When ordered Ge<sub>0.5</sub>Si<sub>0.5</sub>O<sub>2</sub> (space group I-4) is calculated with DFT-HSE06, the calculated smallest direct gap is 6.81 eV, the ρ is 2.89 g/cm3 and the energy above the lowest-energy combination of other phases is 15 meV atom⁻¹.
When lanthanum monoxide (space group R-3m) is calculated with DFT-PBE, the calculated VBM–CBM gap is 0.00 eV. Experiment gives LaO (NaCl type, Fm-3m) a band gap of 0 eV (metallic, no gap).
We ran r2SCAN+rVV10 on ordered Cs<sub>0.5</sub>Na<sub>0.5</sub>MnAs (space group P4/nmm) and found that its ρ is 4.66 g/cm3, its energy above the lowest-energy combination of other phases is 47 meV atom⁻¹ and its cohesive energy per atom is 3.12 eV per atom.
When copper(I) perrhenate (space group P2/c) is calculated with DFT-r2SCAN, the ΔH<sub>f</sub> is -1.44 eV per atom.
When AgBiP<sub>2</sub>Se<sub>6</sub> (space group R3) is calculated with G0W0 from r2SCAN (with r2SCAN's spin-orbit coupling added), the calculated E<sub>g</sub>^dir (G0W0+SOC) is 2.12 eV and the calculated energy difference between the lowest direct and fundamental quasiparticle gaps (G₀W₀ including spin–orbit coupling) is 0.14 eV.
When CsLuO<sub>2</sub> (space group P6<sub>3</sub>/mmc) is calculated with r2SCAN+rVV10, the volume is 17.4 Å³/atom.
We ran LAK on K<sub>2</sub>Pd<sub>3</sub>Te<sub>4</sub> (space group Fmmm) and found that its calculated energy gap at the LAK level is 0.33 eV.
When BSF (space group Cm) is calculated with rev-vdW-DF2, the ρ is 1.93 g/cm3.
We ran r2SCAN+U on PbAc2MnO6 (space group Fm-3m) and found that its highest magnetic moment on any atom is 3.82 μB, its spontaneous magnetization is 0.00 T, its modulus of the electron spin polarization P(E<sub>F</sub>) is 0.0 % and its min(E<sub>non</sub>-FM) − E<sub>FM</sub> is -139.9 meV per magnetic atom.
When LiLu2TaO6 (space group R3) is calculated with r2SCANh, the ΔH<sub>f</sub> is -3.38 eV per atom.
We ran DFT-r2SCAN on calcium magnesium silicide (space group P6<sub>3</sub>/mmc) and found that its ΔH<sub>f</sub> is -0.41 eV per atom.
When chromium diphosphide (space group Pnnm) is calculated with r2SCAN+rVV10, the highest magnetic moment on any atom is 2.18 μB, the spontaneous magnetization is 0.00 T and the min(E<sub>non</sub>-FM) − E<sub>FM</sub> is -127.3 meV per magnetic atom.